Q: What does r2SCANh give for Ba$_{2}$ClCsS$_{4}$Sn in P2$_{1}$/c, no. 14?
A: The computed lowest direct bandgap is 3.82 eV.